Computed values

crystal, space group, case, functional, energy of substitution [eV]
ordered Cd₀.₅Hg₀.₅S₀.₅Se₀.₅, P3m1, "substitutional P on the Se site, site fraction 1/9", DFT-LDA, 1.78